{"formula": "gas-phase dissociation GeHEt⁺ → GeH + C2H5⁺", "xc": "ωB97M-V//ωB97X-D3(BJ)", "remark": "not checked against measurements", "fragmentation energy at 0 K [eV]": 2.35}
{"formula": "the gas-phase dissociation Fe(CO)3(SMe2)⁺ → Fe(CO)2(SMe2)⁺ + CO", "xc": "ωB97M-V//ωB97X-D3(BJ)", "remark": "not checked against measurements; far from the other functionals; a ground state's spin is unsure", "fragmentation energy at 0 K [eV]": 0.74}